Calculated properties

According to r2SCAN, A15 tantalum has a density of 16.24 g cm⁻³, an energy of cohesion of 7.94 eV/atom and a N(EF) of 0.479 per eV per atom. When Ta (Im-3m) is measured, the density is 16.6 g/cm³ (at STP) and the cohesive energy is 186.9 kcal/mol.

At the r2SCAN level, SrMg2Si2O7 (space group C2/c) shows a formation energy of -3.13 eV/atom.